DFT results

| Compound | System | Functional | Remark | Result |
|---|---|---|---|---|
| A-type La₂O₃ | vanadium dopant on a lanthanum site, charge state +1, total spin 1/2, point group approx. Cs | PBEsol on HSE06 geometries | - | net unpaired spin on all lanthanum atoms combined 0.03 electrons; net unpaired spin on all oxygen atoms combined 0.09 electrons; net unpaired spin on all vanadium atoms combined 0.88 electrons |
| bilayer of GaSe-type Ga2SSe (S-Ga-Ga-Se from the bottom) on HfS2 sliding from AbC AccA to AbC BaaB stacking | stacking written from the bottom layer up, anion sites capitalized, lattice mismatch fully accommodated by strain | r2SCAN+rVV10 | not checked against measurements | cell parameter a 3.646 Å; ε_biax(HfS₂ layer) 0.52 %; biaxial strain of the GaSe-type Ga2SSe (S-Ga-Ga-Se from the bottom) layer -0.50 %; magnitude of the electrostatic potential step across a lone GaSe-type Ga2SSe layer on this lattice 0.215 V; change in the electrostatic potential offset (upper vacuum plateau minus lower) -35.8 mV; reversible 2D polarisation P⊥ (half the absolute change in perpendicular dipole moment per unit area) 0.159 pC/m |